DFT results

Compound, Symmetry, Theory, Remark, Excess enthalpy over a mechanical mixture of Pmm2 Sc2Zr3Ti3P4 and Pmm2 Sc2Ti3Mn3P4 [meV atom⁻¹]
Sc2Zr2Ti3MnP4, Cmm2, r2SCAN+rVV10, doubtful: it includes the strain energy of another functional's geometry, -14.42